Simulation summary

MgCl<sub>2</sub> (10-14) surface, reaction Mg(SCH3)* + Cl* → Mg vacancy + MgCl(SCH3)(g) at a top Mg atom (originally bonded to 5 Cl), surface unit cell of 1.56 nm²
functional: ωB97M-V//r2SCAN+rVV10
remark: not checked against measurements
ΔE<sub>des</sub> of the etch product: 3.65 eV